Computed values

AlN(0001) with NH3 adsorbed on a quarter of the first-layer Al atoms and NH2 on all the others, surface N atom (bonded to 2 H and Al, and to Al of the adsorbate; accepting an H bond from N, donating 2 H bonds to N; 0.1 Å above the adsorbate-free surface's top heavy atom) beside intact adsorbed AlEt3, coverage 1.00 per nm² by r²SCAN ΔSCF on r²SCAN+rVV10 geometries (remark: its lab check passed, but had no case like this; the slab has an unscreened polarization field) -> final-state component of the N 1s CLS (referenced to the substrate line) 0.59 eV